With DFT (r2SCAN), we obtain for Mg4Mo3WN8 (space group Imm2) an average bond length from W to its 6 closest atoms of 2.118 angstrom.

With r2SCAN+D3(BJ), we obtain for WMoSe2Te2 (space group C2/m) an average bond length from W to its 6 closest atoms of 2.626 angstrom.

Calculations on Ir3WO8 (space group Immm) with DFT (r2SCAN) yield an average bond length from W to its 6 closest atoms of 1.950 angstrom.

Calculations on Mo3WS4Se4 (space group Pm) with HSE06+D3 yield an average bond length from W to its 6 closest atoms of 2.448 angstrom and an average bond length from Mo to its 6 closest atoms of 2.445 angstrom.

With r2SCAN+D3(BJ), we obtain for TaMoWReSe8 (space group Pmm2) an average bond length from W to its 6 closest atoms of 2.537 angstrom.

Calculations on Mg4W3TeO16 (space group C2) with hybrid DFT (HSE06) yield an average bond length from W to its 6 closest atoms of 1.941 angstrom and an average bond length from Te to its 6 closest atoms of 1.927 angstrom.

With r2SCAN+rVV10, we obtain for MoWO4F4 (space group C2/m) an average bond length from W to its 6 closest atoms of 1.930 angstrom and an average bond length from Mo to its 6 closest atoms of 1.917 angstrom.